[HSE] TaW3Cu2 (Cmmm): near-Fermi-level density of states (DOS, window half-width ≈ 0.2 eV) = 0.549 states/eV per atom
[SOGGA] Ni5CuGa4 (P4/mmm), -0.8% biaxial strain in the (001) plane (remark: doubtful): E_strain = 0.166 meV/atom